Calculations on GeIr2O7 (space group C2221) with r2SCAN+rVV10 yield a D_calc of 8.97 g/cm^3, an energy above the lowest-energy combination of other phases of 48 meV per atom, a cohesive energy E_c of 5.04 eV/atom and an electronic density of states at the Fermi level N(E_F) of 0.35 per eV per atom.